Calculated properties

Formula  Symmetry  Method  Computed least direct gap [eV]
AgAsS  Pnma, #62  HSE06  0.76